First-principles data

r²SCAN+rVV10//rev-vdW-DF2 gives Al(CH3)I2(ads) → Al(CH3)I(ads) + I(ads) on the Mo(110) surface (remark: the same calculation in rev-vdW-DF2 missed its lab check; a bond is so stretched that an adsorbate may be little more than its pieces; a pose with a barely broken bond is lower) an activation barrier from the adsorbed reactant of 0.21 eV.
optB88-vdW//rev-vdW-DF2 gives the reaction TaF* → Ta* + F* on Al-terminated Al3Ta(110) precovered with 9.3 C per nm² (1.4 nm² cell) (remark: the same calculation in rev-vdW-DF2 missed its lab check on clean surfaces' barriers; the surface itself rearranges; the layer rearranges into a lower form than its reference; an adsorbed state may be short-lived; the layer has a lower arrangement that the search missed; the barrier may be too high, as the path starts above the reactants' lowest state; the saddle has no imaginary mode on a rigid slab; counts from the reactant's rearranged layer; the top may be too high, as its layer is in a higher form than the reactant's; the search may have missed a lower arrangement of the layer; may include a further rebuilding of the surface; the barrier may be too low, as DFT didn't follow the whole path) an activation barrier from the adsorbed reactant of 1.61 eV.
rev-vdW-DF2 gives the reaction SiBrCH3* → CH3* + SiBr* on Si/Ti-terminated C54-TiSi2(131) (axes a < b < c) (remark: this method missed its lab check; the saddle has no imaginary mode on a rigid slab; the barrier may be too low, as DFT didn't follow the whole path) an activation barrier from the adsorbed reactant of 1.28 eV.
optB88-vdW//rev-vdW-DF2 gives the surface reaction C2H5_ad → CH3CH_ad + H_ad on Al-terminated Al3Ti(110) in the presence of 10.7 coadsorbed C per nm² (slab area 1.4 × 10⁻¹⁴ cm² per cell) (remark: the same calculation in rev-vdW-DF2 missed its lab check on clean surfaces' barriers; the surface itself rearranges; the layer rearranges into a lower form than its reference; the layer has a lower arrangement that the search missed; the barrier may be too high, as the path starts above the reactants' lowest state; counts from the reactant's rearranged layer; the top may be too high, as its layer is in a higher form than the reactant's; may include a further rebuilding of the surface) an activation barrier from the adsorbed reactant of 1.84 eV.
r²SCAN+rVV10//rev-vdW-DF2 predicts that CH3CHCH2N(CH3)CH3(ads) → CH3CHCHN(CH3)CH3(ads) + H(ads) on Al-terminated Ni2Al3(10-11) (remark: the same calculation in rev-vdW-DF2 missed its lab check) has an activation barrier from the adsorbed reactant of 1.49 eV.
RPBE//rev-vdW-DF2 predicts that the reaction HfH(cyclo[CCHCHCHCH])Cp(NH)* → HfHCp(NH)* + cyclo[CCHCHCHCH]* on Hf/N-terminated HfN(100) (remark: only an estimate, as no saddle converged) has an activation barrier from the adsorbed reactant of 1.35 eV.
optB88-vdW//rev-vdW-DF2 gives the reaction Co(Me-amd)2* → Co(CH3NC(CH2)NCH3)(Me-amd)* + H* on Si-terminated CoSi2(111) precovered with 2.7 N(CH3)2 per nm² (1.49 nm² cell, Me-amd: N,N'-dimethylacetamidinate) (remark: the same calculation in rev-vdW-DF2 missed its lab check on clean surfaces' barriers; an adsorbed state may be short-lived) an activation barrier from the adsorbed reactant of 0.84 eV.
rev-vdW-DF2 gives the reaction SiCl2OC(CH3)(CHC(CH3)(O))* → SiClOC(CH3)(CHC(CH3)(O))* + Cl* at the Sc/Si-terminated ScSi(010) surface, with lattice constants c < a < b (remark: this method missed its lab check) an activation barrier from the adsorbed reactant of 0.10 eV.
RPBE//rev-vdW-DF2 gives the reaction Rh(acac)(cod)* → Rh(acac)* + cod* on Rh(211) precovered with 7.9 O per nm² (1.78 nm² cell, acac: acetylacetonate, cod: 1,5-cyclooctadiene) (remark: the surface itself rearranges; DFT didn't follow the whole path; the reactant is unbound in this method, so this means little) an activation barrier from the adsorbed reactant of 1.46 eV.
rev-vdW-DF2 predicts that SiHN(CH3)2* dissociating to N(CH3)2* + SiH* on Mo/Si-terminated tetragonal MoSi2 (110) (remark: this method missed its lab check) has an activation barrier from the adsorbed reactant of 0.63 eV.
r²SCAN+rVV10//rev-vdW-DF2 gives the elementary step ZrF4* → ZrF3* + F* on the Si-terminated ZrSi2(021) surface, axes c < a < b (remark: the same calculation in rev-vdW-DF2 missed its lab check; an earlier saddle may be higher; only an estimate, as no saddle converged) an activation barrier from the adsorbed reactant of 0.51 eV and an energy of the transition state relative to the gas-phase reactant of -0.99 eV.
RPBE//rev-vdW-DF2 predicts that the cleavage of CH3CH2CH2CH* into CH3CH2CH2C* and H* on Al/Cu-terminated η2-CuAl(001) (setting with b shortest and a longest) has an activation barrier from the adsorbed reactant of 1.83 eV.